Relaxed structures from a DFT study of these cases:
- an O vacancy with added F near the interface of amorphous SiO2 on β-Ga2O3(-201)
- an O vacancy near the interface of amorphous SiO2 on β-Ga2O3(-201)

They can include metastable forms and reference structures, such as a clean host or a free molecule. Learned potentials proposed many of the starting structures, and made any amorphous part.

A periodic cell (FGa60O156Si33, charge -1), relaxed in r2SCAN:
250
Lattice="10.5862 0 0 0.3246 10.5813 0 0 0 27.0751" pbc="T T T"
Ga 3.969 6.873 0.333
Ga 7.953 0.655 0.442
Ga 10.204 2.929 0.665
Ga 1.686 4.795 0.691
O 9.748 1.143 0.862
O 3.437 5.189 0.89
O 5.724 7.209 0.853
O 7.966 9.44 0.878
O 2.026 0.295 1.138
O 1.393 3.032 1.052
O 8.849 6.583 1.149
O 10.654 8.917 1.241
Ga 6.293 8.868 1.292
O 2.939 8.038 1.404
O 6.893 1.684 1.476
O 4.079 2.407 1.476
O 6.245 4.505 1.46
O 5.076 10.154 1.522
O 9.015 3.904 1.595
O 0.736 6.031 1.651
Ga 4.508 4.12 2.228
Ga 0.092 0.087 2.273
Ga 6.537 6.141 2.302
Ga 8.958 8.468 2.262
Ga 5.264 1.242 2.366
Ga 2.428 2.118 2.372
Ga 7.389 3.287 2.355
Ga 3.459 9.642 2.405
Ga 1.391 7.574 2.45
Ga 9.632 5.487 2.599
O 7.126 8.013 2.948
O 9.452 10.072 3.246
O 0.75 1.545 3.277
O 1.633 9.346 3.324
O 3.423 0.768 3.444
O 2.926 3.688 3.39
O 5.026 5.721 3.364
O 10 7.315 3.433
O 5.728 2.914 3.479
O 7.888 5.314 3.469
O 6.313 0.116 3.645
O 8.501 2.292 3.667
O 10.694 4.38 3.72
O 4.477 8.564 3.659
O 2.266 6.538 3.768
Ga 7.983 0.622 4.183
Ga 10.2 2.684 4.214
Ga 1.812 4.824 4.252
Ga 3.988 6.898 4.256
Ga 6.135 9.058 4.253
Ga 1.496 9.449 5.234
Ga 3.362 0.959 5.299
Ga 5.557 3.095 5.293
Ga 7.734 5.234 5.318
Ga 9.902 7.346 5.307
O 1.006 7.785 5.842
O 3.181 9.853 5.828
O 5.052 1.412 5.86
O 7.252 3.557 5.872
O 9.439 5.66 5.871
O 0.007 0.069 5.999
O 6.541 6.436 6.013
O 8.687 8.539 5.981
O 7.851 0.732 6.054
O 2.208 2.166 6.064
O 10.063 2.827 6.075
O 4.393 4.281 6.07
O 1.647 4.932 6.101
O 3.812 7.047 6.096
O 5.977 9.174 6.073
Ga 6.061 0.376 7.122
Ga 0.657 1.58 7.104
Ga 8.27 2.47 7.1
Ga 2.857 3.683 7.123
Ga 10.476 4.56 7.109
Ga 5.016 5.809 7.104
Ga 2.054 6.685 7.089
Ga 7.167 7.941 7.098
Ga 4.2 8.816 7.113
Ga 9.354 10.069 7.054
O 9.469 1.237 8.107
O 6.725 1.894 8.149
O 8.922 3.979 8.146
O 3.25 5.433 8.117
O 0.51 6.097 8.113
O 5.419 7.563 8.086
O 2.655 8.218 8.101
O 7.589 9.687 8.069
O 4.825 10.364 8.1
O 1.079 3.329 8.152
O 10.396 8.958 8.22
O 1.686 0.494 8.3
O 3.895 2.619 8.347
O 6.073 4.732 8.302
O 8.229 6.826 8.264
Ga 9.915 7.294 8.822
Ga 7.747 5.165 8.907
Ga 1.487 9.407 8.86
Ga 3.358 0.955 8.964
Ga 5.564 3.082 8.969
Ga 7.443 9.812 9.947
Ga 9.32 1.369 9.996
Ga 0.954 3.426 10.04
Ga 3.112 5.543 9.981
Ga 5.262 7.686 9.956
O 6.994 8.084 10.387
O 9.169 10.236 10.372
O 4.812 5.983 10.459
O 0.43 1.764 10.559
O 2.637 3.883 10.588
O 9.816 7.311 10.665
O 4.175 8.929 10.674
O 1.316 9.431 10.687
O 5.983 0.36 10.788
O 3.167 1.155 10.773
O 5.528 3.251 10.817
O 7.642 5.218 10.767
O 2.012 6.782 10.763
O 10.346 4.569 10.915
O 8.194 2.405 11.061
Ga 7.985 7.025 11.594
Ga 10.225 9.197 11.607
Ga 0.462 6.188 11.696
Ga 5.743 4.937 11.787
Ga 2.687 8.38 11.751
Ga 1.497 0.723 11.897
Ga 6.503 1.832 11.922
Ga 8.759 4.044 11.927
Ga 4.681 10.465 11.943
Ga 3.61 2.806 11.973
O 8.654 8.646 12.434
O 10.406 0.166 12.628
O 6.376 6.483 12.622
O 2.955 10.023 12.675
O 4.829 1.59 12.759
O 4.205 4.438 12.827
O 0.716 7.865 12.826
O 1.976 2.317 12.897
O 9.004 5.947 12.911
O 1.428 5.153 12.971
O 3.662 7.299 13.014
O 7.015 3.711 13.107
O 5.703 9.37 13.168
O 7.528 0.727 13.285
O 9.712 3.034 13.306
Ga 9.264 1.258 13.485
Ga 7.478 9.505 13.506
Ga 3.09 5.694 13.577
Ga 0.864 3.537 13.688
Ga 5.397 7.635 13.72
Si 8.46 6.58 14.391
Si 0.598 7.881 14.472
O 7.43 7.854 14.506
Si 7.013 3.897 14.759
O 0.906 9.371 14.948
O 1.705 6.824 15.028
O 9.822 7.196 15.03
O 7.843 5.255 15.128
O 9.394 0.673 15.346
O 5.527 4.022 15.396
O 0.783 4.168 15.405
O 4.94 7.245 15.43
O 7.628 2.558 15.454
O 3.184 5.136 15.663
Si 1.547 5.464 15.937
Si 0.496 10.409 16.144
O 1.301 1.038 16.213
Si 8.204 1.324 16.324
O 3.375 2.725 16.354
Si 4.251 4.074 16.361
Si 5.029 8.027 16.799
O 7.088 0.293 16.867
O 4.106 9.375 16.885
Si 2.244 1.914 17.198
O 6.56 8.457 17.215
O 1.003 5.896 17.361
O 10.559 9.744 17.416
O 9.023 1.867 17.574
O 4.654 4.534 17.872
O 4.425 7.106 18.007
Si 6.975 9.787 18.038
O 1.403 2.932 18.147
O 3.132 1.038 18.205
O 8.307 4.233 18.254
Si 4.019 10.13 18.327
Si 8.625 2.764 18.826
Si 5.037 5.848 18.785
Si 0.396 6.221 18.821
O 5.591 10.236 18.817
O 6.636 6.106 18.877
O 9.371 6.512 18.853
O 8.153 9.547 19.129
Si 8.108 5.544 19.184
O 2.921 9.398 19.252
O 1.227 7.425 19.42
O 7.312 2.212 19.615
Si 0.81 3.328 19.599
O 0.717 4.928 19.729
O 9.903 2.75 19.796
Si 1.596 8.871 19.987
O 10.84 9.774 20.001
O 4.411 5.77 20.277
Si 9.261 9.717 20.314
O 8.136 5.09 20.736
O 1.68 2.775 20.818
O 8.657 0.545 21.049
Si 7.462 1.594 21.123
F 4.352 10.072 21.424
O 9.03 8.574 21.478
O 2.018 8.691 21.541
O 6.123 0.886 21.634
Si 4.485 5.378 21.856
O 3.792 2.022 22.002
Si 7.49 4.384 22.038
O 7.826 2.81 22.108
Si 2.543 3.019 22.145
O 5.878 4.566 22.052
Si 4.653 0.705 22.207
O 3.179 4.493 22.212
O 4.434 6.609 22.908
Si 1.685 9.239 22.997
O 1.175 0.273 23.075
Si 9.272 8.678 23.083
O 8.221 5.013 23.31
O 1.625 2.763 23.473
O 0.278 8.556 23.466
O 8.739 10.134 23.59
O 4.577 0.338 23.769
O 8.437 7.545 23.862
O 2.977 8.992 23.933
Si 0.979 1.45 24.168
Si 7.859 6.134 24.398
Si 4.927 6.935 24.436
O 9.986 1.513 24.535
O 5.421 8.493 24.542
O 6.278 6.094 24.648
Si 4.316 9.656 24.576
Si 8.862 0.377 24.903
O 1.717 1.209 25.611
O 3.845 6.694 25.601
O 7.7 1.054 25.762
O 8.49 5.717 25.8
O 9.777 9.797 25.904
O 4.016 10.158 26.095
O 10.549 7.263 26.277
O 1.656 9.272 26.273
Si 2.209 0.009 26.597
O 10.618 4.665 26.728
Si 10.773 8.801 26.655
Si 9.643 6.037 26.849

A periodic cell (FGa60O156Si33, charge -1), relaxed in r2SCAN:
250
Lattice="10.5862 0 0 0.3246 10.5813 0 0 0 27.0751" pbc="T T T"
Ga 7.943 0.599 0.439
Ga 3.991 6.778 0.369
Ga 10.212 2.881 0.648
Ga 1.688 4.765 0.704
O 9.74 1.097 0.868
O 5.741 7.153 0.868
O 7.989 9.384 0.891
O 3.428 5.14 1.006
O 2.161 0.29 1.113
O 1.379 3.019 1.107
O 8.87 6.548 1.139
Ga 6.312 8.815 1.288
O 10.657 8.907 1.259
O 2.959 7.988 1.397
O 6.908 1.645 1.481
O 4.102 2.382 1.483
O 6.256 4.47 1.482
O 5.097 10.114 1.454
O 9.032 3.858 1.597
O 0.748 6.006 1.666
Ga 0.059 0.05 2.305
Ga 4.525 4.074 2.274
Ga 6.551 6.101 2.327
Ga 8.967 8.424 2.275
Ga 5.273 1.199 2.353
Ga 2.448 2.069 2.361
Ga 7.407 3.248 2.357
Ga 3.478 9.614 2.359
Ga 1.416 7.54 2.459
Ga 9.653 5.448 2.589
O 7.134 7.976 2.962
O 0.762 1.494 3.286
O 1.646 9.321 3.316
O 9.443 10.029 3.281
O 3.457 0.727 3.438
O 2.95 3.615 3.444
O 5.054 5.684 3.409
O 10.011 7.284 3.441
O 5.751 2.879 3.491
O 7.915 5.289 3.477
O 6.311 0.083 3.64
O 4.485 8.54 3.643
O 8.515 2.26 3.677
O 10.71 4.35 3.732
O 2.282 6.502 3.782
Ga 7.974 0.598 4.194
Ga 10.216 2.653 4.218
Ga 1.833 4.782 4.26
Ga 4.001 6.877 4.262
Ga 6.137 9.028 4.256
Ga 1.517 9.441 5.228
Ga 3.383 0.953 5.288
Ga 5.572 3.088 5.3
Ga 7.754 5.224 5.325
Ga 9.92 7.334 5.311
O 1.023 7.781 5.848
O 3.198 9.849 5.831
O 5.067 1.405 5.871
O 7.268 3.55 5.885
O 9.455 5.652 5.889
O 0.028 0.059 6.009
O 6.566 6.428 6.03
O 8.71 8.527 6.001
O 7.859 0.721 6.067
O 2.231 2.154 6.075
O 10.078 2.816 6.084
O 4.416 4.274 6.089
O 1.664 4.924 6.113
O 3.832 7.044 6.104
O 5.994 9.163 6.078
Ga 6.078 0.375 7.132
Ga 0.678 1.574 7.106
Ga 8.285 2.469 7.11
Ga 2.876 3.679 7.131
Ga 10.493 4.557 7.121
Ga 5.037 5.807 7.116
Ga 2.071 6.681 7.093
Ga 7.186 7.936 7.11
Ga 4.218 8.814 7.115
Ga 9.372 10.061 7.059
O 9.484 1.234 8.115
O 3.268 5.436 8.127
O 0.525 6.1 8.128
O 5.438 7.564 8.098
O 2.673 8.218 8.107
O 7.604 9.687 8.086
O 4.844 10.361 8.109
O 6.742 1.894 8.168
O 1.095 3.328 8.162
O 8.936 3.977 8.168
O 10.411 8.963 8.241
O 1.703 0.5 8.316
O 6.092 4.737 8.325
O 8.245 6.831 8.29
O 3.914 2.622 8.363
Ga 9.932 7.298 8.84
Ga 7.765 5.171 8.932
Ga 1.507 9.41 8.867
Ga 3.379 0.955 8.972
Ga 5.581 3.087 8.988
Ga 9.335 1.381 9.995
Ga 0.966 3.443 10.047
Ga 3.128 5.56 9.988
Ga 5.277 7.704 9.967
Ga 7.458 9.825 9.962
O 7.007 8.102 10.415
O 9.181 10.255 10.402
O 4.827 6.003 10.477
O 0.437 1.784 10.58
O 2.65 3.901 10.597
O 9.826 7.348 10.69
O 4.199 8.963 10.67
O 1.337 9.46 10.696
O 6.011 0.378 10.816
O 3.193 1.172 10.783
O 5.55 3.273 10.838
O 7.649 5.249 10.799
O 2.024 6.809 10.761
O 10.348 4.596 10.904
O 8.224 2.409 11.095
Ga 7.972 7.061 11.647
Ga 10.233 9.206 11.62
Ga 0.472 6.212 11.687
Ga 2.717 8.406 11.746
Ga 5.752 4.974 11.819
Ga 1.53 0.731 11.883
Ga 6.524 1.857 11.94
Ga 8.772 4.074 11.935
Ga 3.633 2.823 11.981
Ga 4.714 10.48 11.969
O 8.66 8.676 12.49
O 10.454 0.16 12.662
O 6.369 6.514 12.69
O 2.982 10.04 12.688
O 4.855 1.612 12.778
O 4.212 4.456 12.844
O 0.737 7.926 12.831
O 1.997 2.325 12.903
O 1.442 5.169 12.939
O 9.026 5.992 12.939
O 3.7 7.32 12.985
O 7.05 3.746 13.114
O 5.726 9.397 13.203
O 7.575 0.751 13.345
O 9.745 3.066 13.306
Ga 9.308 1.293 13.43
Ga 3.094 5.736 13.557
Ga 7.49 9.532 13.588
Ga 0.902 3.561 13.684
Ga 5.384 7.683 13.828
Si 8.48 6.622 14.419
Si 0.636 7.918 14.466
O 7.408 7.863 14.573
Si 7.059 3.932 14.765
O 1.736 6.824 14.944
O 9.835 7.3 15.037
O 7.898 5.279 15.15
O 0.995 9.373 15.057
O 9.579 0.744 15.381
O 7.697 2.586 15.434
O 5.572 4.064 15.39
O 0.809 4.202 15.395
O 4.696 7.474 15.496
O 3.213 5.175 15.679
Si 1.576 5.5 15.915
Si 0.645 10.523 16.133
Si 8.241 1.306 16.239
O 3.38 2.746 16.269
Si 4.274 4.075 16.338
O 1.41 1.089 16.411
O 7.262 0.06 16.484
Si 4.817 8.063 16.974
O 0.937 6.076 17.242
O 6.39 8.416 17.246
Si 2.372 2.047 17.342
O 3.928 9.362 17.333
O 10.755 9.798 17.472
O 8.903 1.765 17.611
Si 6.924 9.831 17.801
O 4.653 4.437 17.868
O 8.339 4.305 18.097
O 4.301 6.969 18.084
O 1.496 3.159 18.172
O 5.422 0.108 18.406
O 3.338 1.356 18.386
Si 0.218 6.478 18.636
O 9.177 6.661 18.609
Si 8.61 2.856 18.743
Si 4.036 10.363 18.679
Si 4.934 5.717 18.852
Si 0.865 9.463 18.943
O 8.089 9.49 18.884
O 6.525 6.001 18.985
O 2.292 10.094 19.024
Si 8.067 5.578 19.084
O 0.862 7.847 19.131
O 7.255 2.46 19.525
Si 0.763 3.625 19.551
O 0.548 5.224 19.578
O 9.924 2.859 19.665
O 10.384 10.051 20.027
O 4.253 5.49 20.316
Si 8.82 9.746 20.288
O 4.41 9.929 20.26
O 8.336 5.118 20.621
O 1.516 3.361 20.917
O 7.822 0.411 21.041
Si 7.128 1.827 21.007
F 5.612 1.725 21.393
O 8.69 8.545 21.392
O 2.817 1.288 21.548
O 2.257 9.321 21.646
Si 3.564 10.316 21.554
Si 7.677 4.448 21.941
O 6.094 4.701 21.924
Si 4.526 5.046 21.87
O 7.883 2.842 22.01
Si 2.413 2.736 22.073
O 3.651 3.751 22.29
O 4.234 6.2 22.983
Si 9.127 8.633 22.955
O 4.365 10.18 22.985
O 10.73 8.315 23.058
Si 1.532 9.129 23.069
O 8.377 5.07 23.239
O 1.538 2.609 23.458
O 8.841 10.134 23.521
O 0.935 0.048 23.603
O 8.291 7.592 23.852
O 2.656 8.509 24.057
Si 4.043 9.345 24.327
Si 0.85 1.458 24.351
Si 7.856 6.115 24.35
Si 4.838 6.655 24.44
O 5.204 8.249 24.502
O 6.279 5.937 24.569
O 9.849 1.609 24.681
Si 8.829 0.331 24.899
O 3.851 6.38 25.679
O 3.909 10.25 25.699
O 7.593 0.872 25.756
O 1.588 1.36 25.808
O 8.513 5.751 25.758
O 9.804 9.746 25.858
O 10.599 7.255 26.293
O 1.673 9.311 26.336
Si 2.237 0.061 26.548
O 10.625 4.647 26.727
Si 10.797 8.8 26.673
Si 9.662 6.031 26.827

A periodic cell (FGa60O156Si33, charge -1), relaxed in r2SCAN:
250
Lattice="10.5862 0 0 0.3246 10.5813 0 0 0 27.0751" pbc="T T T"
Ga 4.061 6.833 0.316
Ga 7.986 0.605 0.397
Ga 10.255 2.889 0.61
Ga 1.746 4.767 0.704
O 9.773 1.112 0.878
O 3.493 5.169 0.914
O 5.794 7.173 0.904
O 8.032 9.402 0.908
O 8.949 6.543 1.075
O 2.077 0.326 1.248
O 1.399 3.044 1.165
Ga 6.356 8.839 1.299
O 10.731 8.896 1.277
O 3.017 8.004 1.405
O 6.939 1.641 1.454
O 4.11 2.383 1.498
O 6.287 4.478 1.476
O 5.131 10.117 1.542
O 9.071 3.855 1.578
O 0.819 5.987 1.7
Ga 4.55 4.091 2.24
Ga 0.142 0.08 2.29
Ga 7.442 3.246 2.32
Ga 6.576 6.112 2.332
Ga 9.021 8.456 2.277
Ga 5.309 1.216 2.362
Ga 2.466 2.09 2.417
Ga 1.461 7.553 2.442
Ga 3.513 9.614 2.419
Ga 9.688 5.456 2.542
O 7.186 7.993 2.978
O 0.791 1.509 3.348
O 1.694 9.313 3.345
O 9.513 10.05 3.283
O 2.98 3.663 3.439
O 5.081 5.681 3.411
O 10.032 7.287 3.43
O 3.489 0.745 3.478
O 5.779 2.881 3.478
O 7.949 5.306 3.458
O 6.354 0.104 3.666
O 8.527 2.285 3.68
O 4.522 8.544 3.691
O 10.711 4.383 3.752
O 2.308 6.534 3.803
Ga 8.027 0.607 4.179
Ga 10.229 2.68 4.209
Ga 1.841 4.814 4.246
Ga 4.035 6.874 4.269
Ga 6.187 9.039 4.259
Ga 1.539 9.426 5.234
Ga 3.412 0.941 5.317
Ga 5.591 3.086 5.281
Ga 7.773 5.224 5.299
Ga 9.936 7.322 5.293
O 5.092 1.414 5.897
O 7.28 3.557 5.886
O 9.459 5.653 5.908
O 1.026 7.775 5.871
O 3.212 9.845 5.865
O 0.053 0.042 6.024
O 6.583 6.42 6.027
O 8.726 8.515 6
O 7.89 0.719 6.062
O 2.257 2.147 6.094
O 10.094 2.814 6.085
O 4.436 4.261 6.094
O 1.678 4.918 6.112
O 3.848 7.032 6.115
O 6.015 9.164 6.088
Ga 9.391 10.043 7.042
Ga 6.101 0.362 7.128
Ga 0.7 1.563 7.093
Ga 8.305 2.461 7.082
Ga 2.895 3.672 7.129
Ga 10.51 4.546 7.114
Ga 5.054 5.795 7.108
Ga 2.085 6.669 7.091
Ga 7.201 7.927 7.104
Ga 4.237 8.803 7.122
O 9.504 1.223 8.096
O 3.278 5.418 8.128
O 0.54 6.082 8.139
O 5.451 7.552 8.1
O 2.689 8.201 8.121
O 7.619 9.68 8.085
O 4.862 10.354 8.126
O 6.783 1.877 8.185
O 1.107 3.318 8.166
O 8.956 3.949 8.183
O 1.707 0.494 8.331
O 6.101 4.727 8.326
O 8.25 6.823 8.299
O 10.413 8.958 8.256
O 3.924 2.616 8.385
Ga 9.943 7.283 8.831
Ga 7.781 5.153 8.913
Ga 1.518 9.396 8.861
Ga 3.386 0.946 8.98
Ga 5.603 3.069 8.972
Ga 9.352 1.355 9.938
Ga 0.959 3.436 10.041
Ga 3.132 5.537 9.982
Ga 5.273 7.683 9.961
Ga 7.431 9.833 9.952
O 6.996 8.105 10.41
O 9.156 10.259 10.408
O 4.828 5.979 10.474
O 0.421 1.781 10.587
O 2.64 3.887 10.615
O 9.825 7.32 10.685
O 4.188 8.935 10.681
O 1.324 9.44 10.695
O 5.977 0.381 10.814
O 3.157 1.154 10.794
O 5.618 3.249 10.828
O 7.666 5.212 10.786
O 2.028 6.786 10.755
O 10.36 4.587 10.926
O 8.323 2.3 11.268
Ga 7.986 7.052 11.61
Ga 10.228 9.185 11.606
Ga 0.499 6.191 11.692
Ga 2.699 8.38 11.744
Ga 5.749 4.936 11.807
Ga 1.498 0.71 11.905
Ga 6.433 1.851 11.973
Ga 3.557 2.814 12.014
Ga 8.776 4.145 11.988
Ga 4.674 10.462 11.959
O 8.658 8.663 12.466
O 10.391 0.176 12.647
O 6.382 6.49 12.629
O 2.948 10.013 12.694
O 4.773 1.599 12.79
O 4.208 4.434 12.837
O 0.711 7.879 12.82
O 1.941 2.316 12.928
O 8.991 5.964 12.942
Ga 9.137 1.414 12.955
O 1.438 5.162 12.995
O 3.669 7.295 12.99
O 6.994 3.711 13.152
O 5.712 9.384 13.183
O 7.484 0.755 13.335
O 9.701 3.113 13.35
Ga 3.106 5.703 13.601
Ga 7.49 9.523 13.552
Ga 0.861 3.551 13.737
Ga 5.396 7.647 13.722
Si 8.434 6.589 14.422
Si 0.578 7.902 14.456
O 7.402 7.861 14.532
Si 7 3.883 14.814
O 0.889 9.393 14.948
O 1.692 6.871 15.022
O 9.8 7.238 15.04
O 7.816 5.264 15.153
O 0.75 4.218 15.438
O 4.852 7.229 15.399
O 7.656 2.554 15.482
O 5.509 3.994 15.465
O 9.257 0.404 15.562
O 3.159 5.171 15.625
Si 1.526 5.519 15.938
Si 0.484 10.467 16.084
O 1.135 1.181 16.241
O 3.241 2.796 16.343
Si 8.104 1.271 16.358
Si 4.19 4.096 16.377
O 6.864 0.348 16.846
Si 4.871 8.024 16.767
O 3.924 9.366 16.81
Si 2.121 2.037 17.241
O 6.393 8.482 17.152
O 0.984 5.996 17.346
O 0.49 9.612 17.44
O 8.92 1.74 17.654
O 4.487 4.56 17.898
O 4.26 7.124 17.986
Si 6.759 9.812 17.993
O 3.021 1.078 18.142
O 8.175 4.194 18.11
O 1.325 3.015 18.258
Si 3.818 10.138 18.251
O 9.156 6.503 18.605
Si 10.771 6.318 18.725
Si 8.482 2.768 18.809
Si 4.872 5.881 18.809
O 6.477 6.091 18.797
O 5.368 10.19 18.782
Si 1 9.246 18.945
Si 7.949 5.506 19.042
O 8.011 9.555 18.988
O 2.592 9.472 19.084
O 0.773 7.69 19.282
O 7.11 2.294 19.507
Si 0.646 3.476 19.68
O 0.523 5.089 19.69
O 9.754 2.836 19.786
O 10.548 10.093 19.859
O 4.277 5.833 20.307
Si 8.984 9.83 20.273
O 8.055 5.058 20.586
Si 6.984 1.667 21.025
O 1.413 3.073 20.998
O 8.121 0.527 21.051
O 5.51 1.209 21.284
O 9.01 8.607 21.338
F 5.289 9.547 21.672
O 3.009 10.141 21.715
Si 4.431 5.465 21.908
Si 4.213 0.403 22.028
O 3.39 1.878 22.033
O 7.557 2.817 22.018
Si 7.439 4.418 21.951
O 5.869 4.751 22.037
Si 2.42 3.078 22.265
O 3.207 4.499 22.314
O 0.721 8.695 22.668
Si 9.67 8.721 22.825
O 4.431 6.712 22.948
Si 2.041 9.66 22.892
O 8.329 5.029 23.14
O 1.038 0.399 23.528
O 9.183 10.129 23.504
O 4.467 0.396 23.673
O 1.517 2.962 23.654
O 9.056 7.501 23.695
O 2.997 9.045 24.059
Si 8.154 6.241 24.186
Si 0.924 1.685 24.442
O 6.582 6.443 24.377
Si 5.094 7.066 24.408
Si 4.342 9.79 24.623
O 5.447 8.629 24.715
Si 8.969 0.328 24.909
O 9.923 1.684 24.851
O 8.677 5.781 25.635
O 4.125 6.581 25.607
O 7.656 0.802 25.701
O 1.674 1.462 25.891
O 9.871 9.735 25.911
O 4.052 10.398 26.121
O 10.765 7.252 26.312
O 1.751 9.394 26.36
Si 2.256 0.162 26.677
O 10.703 4.646 26.718
Si 0.315 8.807 26.688
Si 9.758 6.046 26.77
